Simulation summary

| Formula | System | Functional | Remark | Stable charge with the Fermi level at the VBM of 4H-SiC [e] | Stable charge with the Fermi level at the CBM of 4H-SiC [e] |
|---|---|---|---|---|---|
| a Si vacancy near the interface of SiO2 on the polar faces of 4H-SiC (model 4) | 6.4 Å into the 4H-SiC from interface 2, the C face, (000-1), of 4H-SiC against SiO2, at a site bonded to 4 C | TASK | one site in one model; shallow levels aren't counted; the defect moves or rebonds away from this site | 2 | -4 |